Formula; System; Theory; Remark; E_ads − E_ads(clean surface), positive if weaker [eV]
Rh(acac)(cod) adsorbed on Rh(111) precovered with 15.9 Zn per nm²; 1.57 nm² cell, acac: acetylacetonate, cod: 1,5-cyclooctadiene; r2SCAN+rVV10//rev-vdW-DF2; "the same calculation in rev-vdW-DF2 missed its lab check on clean surfaces; the slab's lower magnetic state isn't used; it binds differently on the clean surface"; 2.33
C2H5* on Mo(110) at an EtCp precoverage of 2.3 nm⁻²; 1.75 nm² cell; RPBE//rev-vdW-DF2; "the same calculation in rev-vdW-DF2 missed its lab check on clean surfaces; the clean surface's cell may differ in width"; 0.84